Calculated properties

## the reaction Al(CH3CH(CH2)CH3)(CH3)* → Al(CH3CH(CH2)CH3)* + CH3* on Al-terminated γ-TiAl(110)
harmonic transition-state theory on optB88-vdW//rev-vdW-DF2 results
remark: the same calculation in rev-vdW-DF2 missed its lab check on barriers
log10 of the forward rate constant in s⁻¹ (200 °C): 11.8
log10 of the forward rate constant in s⁻¹ (300 °C): 11.9
log10 of the forward rate constant in s⁻¹ (400 °C): 12.0
log10 of the backward rate constant in s⁻¹ (300 °C, per site at unit coverages): 10.3